With r2SCAN, we obtain for interstitial C at the Si core of the basal 30° Shockley partial in SiC (P63mc) (4H polytype, Burgers vector 1/3⟨1-100⟩, line along ⟨11-20⟩, glide plane (0001), core structure: glide set, with its core atoms paired along the line, one defect per 12.3 Å of line) (remark: this method missed its lab check in Si) a binding energy to the dislocation (positive if they attract, Fermi level at mid-gap, charge +1 at the core and 0 in the bulk) of 2.13 eV, a binding energy to the dislocation (positive if they attract, charge +2) of 2.28 eV, a binding energy to the dislocation (positive if they attract, charge +1) of 2.30 eV, a binding energy to the dislocation (positive if they attract, charge 0) of 2.17 eV and a binding energy to the dislocation (positive if they attract, charge -1) of 2.61 eV. Calculations on substitutional In on the Si site at the interstitial-type Frank partial dislocation in Si (#227) (Burgers vector 1/3⟨111⟩, line along ⟨110⟩, fault plane (111), core structure: 5/7 ring, with every atom fourfold, one defect per 15.4 Å of line) with r2SCAN (remark: this method missed its lab check) yield a binding energy to the dislocation (positive if they attract, Fermi level 0.16 eV above the valence band) of 1.33 eV and a binding energy to the dislocation (positive if they attract, Fermi level 0.42 eV above the valence band) of 1.00 eV.